{"formula": "MoTi₃N₄", "sg": "Pmmm, orthorhombic", "xc": "r²SCAN", "formation energy per atom [eV per atom]": -1.52}
{"formula": "La8AgAuAl2", "sg": "I4/mmm", "xc": "r²SCAN", "theoretical density [g cm⁻³]": 6.772, "⟨d_NN⟩ [Å]": 3.250, "unit-cell parameter a [Å]": 5.513, "c [Å]": 23.71, "mean separation ⟨d⟩ between silver and its 8 closest neighbors [Å]": 3.270, "mean separation ⟨d⟩ between gold and its 8 closest neighbors [Å]": 3.270}
{"formula": "Ir2RhCu", "sg": "I-4m2", "xc": "r²SCAN", "resistivity ρ at 300 K [μΩ cm]": 12.5}
{"formula": "Ta₂AgPt₅", "sg": "P4/mmm, tetragonal", "xc": "HSE", "electronic density of states near the Fermi level (within about 0.2 eV) [states/eV per atom]": 0.235}